| formula | space group | system | method | remark | result |
|---|---|---|---|---|---|
| Co4PtAl5 | P4/mmm | (110) surface, 5.9 Å film | r²SCAN | - | density of states within about 0.2 eV of the Fermi energy 0.470 states/eV per atom; electron spin polarization in an energy window around E_F -11.87 %; largest on-site spin moment 1.226 μ_B |
| tetragonal Fe5CoNi4 | P4/mmm | (110) surface plane, 5.2 Å film | r²SCAN+rVV10 | - | density of states within about 0.2 eV of the Fermi energy 0.834 states/eV per atom; largest on-site spin moment 3.273 μ_B |
| tetragonal ScHfZn2 | P4/mmm | - | MS1 | - | density of states within about 0.2 eV of the Fermi energy 0.748 states/eV per atom; mean Fermi speed 2.946 10⁵ m/s |
| hexagonal Mg3NiIn3Ge2 | P-62m | (10-10) surface plane, 6.3 Å film | LDA | - | density of states within about 0.2 eV of the Fermi energy 0.499 states/eV per atom |
| La6GeTe3S2 | C2/m | (010) surface, 6.4 Å film | r²SCAN+D3(BJ)-ATM+SOC | - | density of states within about 0.2 eV of the Fermi energy 0.461 states/eV per atom |
| Ba3Sr3Mg2 | Immm | (100) surface, 8.9 Å film | PBEsol | - | density of states within about 0.2 eV of the Fermi energy 1.290 states/eV per atom |
| orthorhombic Sc2Pt4AlSi | Amm2 | (010) surface plane, 3.5 Å film | r²SCAN | doubtful | density of states within about 0.2 eV of the Fermi energy 0.517 states/eV per atom |
| FeNi2 | Cmcm | - | HSE06 | - | density of states within about 0.2 eV of the Fermi energy 0.247 states/eV per atom; electron spin polarization in an energy window around E_F -20.58 %; largest on-site spin moment 3.402 μ_B |
| trigonal UCu2P2 | P-3m1 | (11-20) surface plane, 5.8 Å film | PBEsol+SOC | - | density of states within about 0.2 eV of the Fermi energy 1.046 states/eV per atom; largest on-site spin moment 1.925 μ_B; largest orbital moment magnitude on any atom 2.348 μ_B |
| cubic PtCuAl | F-43m | (110) surface plane, 4.1 Å film | optB88-vdW | - | density of states within about 0.2 eV of the Fermi energy 0.393 states/eV per atom |
| orthorhombic BaCa2Au2 | Cmc21 | (110) surface plane, 8.3 Å film | LDA | doubtful | density of states within about 0.2 eV of the Fermi energy 0.788 states/eV per atom |
| tetragonal Au2PdSn | I-4m2 | (100) surface plane, 8.2 Å film | r²SCAN | doubtful | density of states within about 0.2 eV of the Fermi energy 0.446 states/eV per atom |